Calculated properties

bixbyite In2O3 in Ia-3, vacancy of In, charge +2, spin 3/2, on the In site with 6 O at a mean 2.19 Å, about C2 symmetry, nucleus: In with 6 O at 2.13 to 2.20 Å, 2.17 Å from the atom with the most spin, mean of 2 alike by PBEsol on HSE06 geometries (remark: a lower, rearranged state exists; the state is in doubt; the ground state is unsure; not a gapped ground state in this method; the isotropic part lacks core polarization) -> ¹¹⁵In isotropic hyperfine constant -39.9 MHz, ¹¹⁵In anisotropic HF coupling A<sub>aniso</sub> (A∥ = A<sub>iso</sub> + 2A_aniso) 0.31 MHz
monoclinic IGZO in P2/m, manganese substitutional on gallium, Ga and Zn ordered in rows, charge +2, spin 1, about Cs symmetry, nucleus: In with 6 O at 2.13 to 2.28 Å, 3.61 Å from the atom with the most spin, mean of 2 alike by PBEsol on HSE06 geometries (remark: the isotropic part lacks core polarization) -> ¹¹⁵In isotropic hyperfine constant 11.1 MHz, ¹¹⁵In anisotropic HF coupling A<sub>aniso</sub> (A∥ = A<sub>iso</sub> + 2A_aniso) 1.64 MHz